diffusion of the interstitial F along the Σ3 (112)[1-10] symmetric tilt grain boundary in L12 Al3Sc by GGA-PBEsol (remark: not checked against measurements) -> segregation energy from the same defect in bulk Al3Sc (negative if bound) -1.01 eV